In3Ga2As2Sb3 [R3m] | PBE0-1/3+SOC | calculated width of the largest electronic gap close to EF: 0.916 eV | calculated HOMO-LUMO gap: 0.916 eV
Ti2GaN MAX phase, Sn_Ga defect, site fraction 1/8 | PET-OMAD-S (machine-learned potential) | energy of substitution: 0.25 eV
Mn4AlZn3 [I4/mmm] | r²SCAN | mass density: 6.660 g/cm^3 | mean nearest-neighbor separation: 2.668 angstrom | unit-cell edge length a: 5.493 angstrom | lattice parameter c: 7.318 angstrom | mean interatomic distance between aluminum and its 12 nearest neighbouring atoms: 2.694 angstrom | mean interatomic distance between zinc and its 12 nearest neighbouring atoms: 2.694 angstrom
PdNi3 [C2/m] | r²SCAN | average DOS within approximately ±0.2 eV of the Fermi level: 0.806 states/eV per atom | mean carrier speed at the Fermi energy: 3.724 10⁵ m/s | spin polarisation of the electronic states near the Fermi level: -65.31 % | VRH shear modulus G: 86.53 GPa | Young's modulus (Voigt–Reuss–Hill average): 225.6 GPa | max. atomic spin moment ms: 0.909 μB
AuZn2Ga [P4/mmm] | HSE06 (remark: doubtful: it includes the strain energy of another functional's geometry) | formation energy from the elements: -0.12 eV/atom
Ga3NAs2 [C222_1], Ge_Ga defect (next to 2 N), site fraction 1/12 | r²SCAN+rVV10+SOC (remark: doubtful: the cell isn't fully relaxed) | energy of substitution: 1.73 eV
PbRu2ZrO6 [R3], V_Pb× defect, 40-site supercell | LDA | average DOS within approximately ±0.4 eV of the Fermi level: 0.728 states/eV per atom | spin polarisation of the electronic states near the Fermi level: -3.62 % | net μ_spin per cell: 1.585 μB | max. atomic spin moment ms: 0.200 μB
LaInO [P4/nmm] | r²SCAN | cell volume per atom: 23.8 Å3/atom
SrPd2ZnAl [I-4m2] | PET-OMat-S (machine-learned potential) | compression modulus: 68 GPa
AgCd2AlO4 [I-42m], (100) surface, 7.6 Å film | r²SCAN | calculated minimum vertical band gap: 0.765 eV
D019 MoIr3, Co_Mo defect, 16.7% Co substitution | PBEsol+DMFT | largest paramagnetic-state d-shell local moment at long times: 1.235 μB | largest instantaneous d-shell magnetic moment: 1.760 μB
MgPb3S4 [C2/m], Ag_Mg defect, site fraction 1/6 | r²SCAN | energy of substitution: 3.19 eV
(110)-oriented Co2ZnSi surface [Fm-3m], d_slab = 7.9 Å | r²SCAN | mean nearest-neighbor separation: 2.364 angstrom | film thickness measured between the outermost atomic centers: 6.646 angstrom | smallest interatomic separation: 2.321 angstrom
Nb10Si7 [P-31m], V_Nb× defect (site 2 of 3), 34-site supercell | HSEsol (remark: doubtful: the average over energy may be far from the value at the Fermi level itself, and can even change the other way) | average DOS within approximately ±0.4 eV of the Fermi level: 0.381 states/eV per atom
ScFeIrRh [F-43m] | GGA-PBEsol | Debye temperature from elastic wave velocities: 348.8 K
In2GaPAs2 [P3m1], neutral Ga-on-In antisite (site 1 of 4), 48-atom cell, from the pure elements | vdW-DF3-opt2 (remark: doubtful: it includes the strain energy of another functional's geometry) | E_f: -0.35 eV
CrB-type SrGe [Cmcm], (001) surface, 10.3 Å film | HSE06 | average DOS within approximately ±0.2 eV of the Fermi level: 0.194 states/eV per atom
Ba4SrIn6 [P-6m2], N_i× defect, vs. pure elements, 33 atoms/cell | rev-vdW-DF2 (remark: doubtful: it includes the strain energy of another functional's geometry) | E_f: -0.78 eV
ScRhSi3 [Cmmm], Pt_Rh defect, 10% Pt substitution | HSE12s | average DOS within approximately ±0.4 eV of the Fermi level: 0.312 states/eV per atom
Ru2PtAl3, (101) film, about 11 Å thick ({310} on the underlying cubic axes), with Ge for the outermost Al | HSE06 | work function: 4.37 eV
ScZrP2 [P4/mmm] | r²SCAN | average DOS within approximately ±0.4 eV of the Fermi level: 0.317 states/eV per atom
2H-YCuO2 [P6_3/mmc], Cd_Cu defect, site fraction 1/8 | r²SCAN0 | calculated width of the largest electronic gap close to EF: 1.885 eV | calculated HOMO-LUMO gap: 1.471 eV | net μ_spin per cell: 1 μB | max. atomic spin moment ms: 0.212 μB; vs experimental value: undoped YCuO2 (phase not stated): optical gap = 3.5 eV
Rh2Al2Ge [C2/m] | PBEsol+DMFT | calculated Eg: 0.00 eV
(110)-oriented TiVRuSn surface [F-43m], d_slab = 11.1 Å | MACE-MPA-0 (machine-learned potential) | surface energy: 1.74 J/m2
(11-20)-oriented PbCd2STe2 surface [P3m1], d_slab = 11.7 Å | r²SCAN+SOC | IP: 5.20 eV
TiNbW4N6 [Pmm2], P_N defect (site 1 of 4), site fraction 1/12 | PET-OMAD-S (machine-learned potential) | energy of substitution: 2.30 eV
Hf2SSe3 [P3m1], V_S× defect, 24-site supercell | rev-vdW-DF2 (remark: doubtful: the moment doesn't fit the electron count, so bands are partly filled on this k-mesh) | net μ_spin per cell: 1.624 μB | max. atomic spin moment ms: 0.228 μB
K2H6CoP2O8 [C2/m] | AM05 | max. atomic spin moment ms: 2.605 μB
LiZrPtGa [F-43m] | r²SCAN | unit-cell edge length a: 6.310 angstrom | mass density: 9.598 g/cm^3 | mean nearest-neighbor separation: 2.732 angstrom | smallest interatomic separation: 2.732 angstrom
YZnAsO [R-3m] | r²SCAN | reciprocal of the direction-averaged inverse hole effective mass: 0.311 m_e
CoNiCu5 [I4mm] | GGA-PBEsol | average DOS within approximately ±0.4 eV of the Fermi level: 0.597 states/eV per atom | spin polarisation of the electronic states near the Fermi level: -40.42 % | max. atomic spin moment ms: 1.625 μB
Hf3TaN4 [Pmm2] | HSE06 | average DOS within approximately ±0.4 eV of the Fermi level: 0.268 states/eV per atom